Computed values

## Ra2Pd2Ag (space group Immm)
r2SCAN+rVV10 results
formation energy: -0.39 eV/atom

## intermetallic RuCu4Al7 (space group R-3m)
r2SCAN results
TDDFT absorption depth at 30.4 nm: 37.0 nm
TDDFT absorption depth at 58.4 nm: 18.7 nm
R(30.4 nm) from TDDFT: 0.31 %
R(58.4 nm) from TDDFT: 6.2 %

## ZnBeGeO4 (space group Pnma), temperature: 300
Boltzmann equation in PET-MAD, on a structure that the potential relaxed and DFT didn't results
relative weight of the Wigner coherence term in κ_lat at 300 K (BTE with an ML interatomic potential): 5 %
4-phonon scattering normalised by total scattering for heat-transporting modes at 300 K (phonon Boltzmann equation, MLFF): 6 %
phonon MFP at 50% of cumulative κ_L at 300 K from the Boltzmann transport equation with an MLIP: 31.8 nm

## Y3SeI2 (space group R-3m)
r2SCAN+rVV10 results
formation energy: -1.26 eV/atom

## PtSbTe (space group P213)
r2SCAN+rVV10, for the best-conducting or the mean polarisation results
remark: above a zero of ε1 at 1.33 eV that is too damped to count
lowest plasmon energy ħω_p (highest-conductivity or averaged polarization): 18.56 eV

## Heusler MgNi2Sn
PBEsol with the coupling to phonons results
linear specific heat coefficient: 5.98 mJ/(mol K²)

## sodium palladium indium silicide (NaPd4InSi) (space group P4/mmm)
PBEsol results
formation energy: -0.47 eV/atom

## lanthanum monohydride (space group R-3m)
r2SCAN+rVV10 results
current spin polarization (I_maj − I_min)/(I_maj + I_min): -27 %
√⟨v_F²⟩: 3.62 10⁵ m/s
smallest principal plasma frequency: 3.00 eV
ρλ figure of merit: 19.3 10⁻¹⁶ Ω m²
ρ_0λ along the optimal transport axis: 17.7 10⁻¹⁶ Ω m²
resistivity–mean free path product along the least favorable axis: 20.3 10⁻¹⁶ Ω m²

## Be2B3P7O24 (space group P2/c)
r2SCAN+rVV10 results
remark: without LO-TO splitting
highest Γ-point phonon frequency: 1369 cm⁻¹

## rutile rhodium dioxide
r2SCAN results
solar absorption efficiency of a flat surface: 64 %
visible light transmittance of a film 200 nm thick: 2 %

## bismuth magnesium niobium oxide (Bi4MgNb2O12) (space group Fmm2)
r2SCAN results
volumetric mass density: 7.72 g/cc
decomposition energy (negative if stable): 19 meV per atom
cohesive energy of the solid: 5.13 eV/atom

## bismuth zinc sulfide (Bi2Zn5S8) (space group P-4m2)
r2SCAN+rVV10 results
smallest vertical gap to the next band up among states near the conduction band edge: 0.17 eV
closest approach in energy of the top valence band to the next lower band around the VBM: 0.00 eV
avg. intralayer electron eff. mass: 0.24 m_e

## intermetallic LuMgPd2 (space group P63/mmc)
r2SCAN results
mean absorption cross section per unit volume of a small sphere in water at wavelengths from 700 to 1350 nm: 4.4 μm² per μm³
mean absorption cross section per unit volume of a small sphere in water at wavelengths from 400 to 700 nm: 29.3 μm² per μm³

## rubidium sodium aluminum chloride (Rb2NaAlCl6) (space group Fm-3m)
time-dependent LDA results
TDDFT principal electron energy-loss peak position: 22.2 eV

## CaTe3 (space group P3121)
r2SCAN results
volumetric mass density: 5.18 g/cc
cohesive energy of the solid: 3.10 eV/atom

## niobium copper boride (Nb3CuB4) (space group Pmmm)
r2SCAN results
formation energy: -0.66 eV/atom

## monoclinic Cu2SiS3
r2SCAN results
highest zone-centre vibrational wavenumber excluding the longitudinal-optical (LO) shift: 553 cm⁻¹
phonon frequency ω of the strongest Raman-active mode with 120 < ω < 400 cm⁻¹: 351 cm⁻¹
differential Raman cross-section per unit volume of the most intense peak between 120 and 400 cm⁻¹: 2844.1 10⁻⁹ per cm and steradian
total Raman scattering efficiency in the 120–400 cm⁻¹ range (excluding LO modes): 9627.1 10⁻⁹ per cm and steradian
area of the dominant Raman band in the 120–400 cm⁻¹ window normalised to the whole-spectrum area: 22 %

## Hf2Al3 (space group Fdd2)
r2SCAN results
hyperbolic bandwidth: 0.00 eV
chroma: 3
CIE L*: 77
red–green coordinate a*: 1
b*: 3
smallest eigenvalue of the plasma frequency tensor: 2.80 eV

## Li5S2Cl (space group R3m)
LDA results
TDDFT absorption depth at 30.4 nm: 636.4 nm
TDDFT absorption depth at 58.4 nm: 23.2 nm
R(30.4 nm) from TDDFT: 0.10 %
R(58.4 nm) from TDDFT: 4.5 %
optical penetration depth at 30.4 nm divided by that at 58.4 nm: 27.4

## vacancy-ordered double perovskite rubidium hexachlorozirconate
HSE06 results
calculated E_gap: 4.84 eV

## CaPb2Cl6 (space group I4/mmm)
r2SCAN+rVV10 results
minimum optical vibrational frequency: 31 cm⁻¹
frequency of the highest phonon mode: 251 cm⁻¹

## titanium copper silicide (TiCuSi) (space group Pnma)
r2SCAN+rVV10 results
hyperbolic bandwidth: 0.00 eV
chroma: 3
CIE L*: 75
red–green coordinate a*: 0.00
b*: 3
smallest eigenvalue of the plasma frequency tensor: 2.35 eV

## MoMn2B4 (space group Immm)
PBE results
max. atomic moment: 1.67 μB
magnetization: 0.68 T
absolute value of the spin polarization at E_F: 44 %
E(lowest non-FM order) − E(FM): 26 meV per magnetic atom

## lithium copper sulfide (Li3Cu4S4) (space group P2/m)
r2SCAN+rVV10 results
mean atomic volume: 14.8 Å3/atom